Computed values

According to PBEsol on HSE06 geometries, C incorporated on the O sublattice (CO) in MgO (space group Fm3̄m) (charge +2, spin 1, about C2v symmetry, nucleus: Mg with 5 O at 2.01 to 2.14 Å and 1 C at 2.29 Å, 2.29 Å from the atom with the most spin, mean of 2 alike) (remark: this charge is never the stable one; the isotropic part lacks core polarization) has an isotropic ²⁵Mg hyperfine coupling a of -5.54 MHz and an axial ²⁵Mg hyperfine coupling b (A∥ = a + 2b) of -0.97 MHz.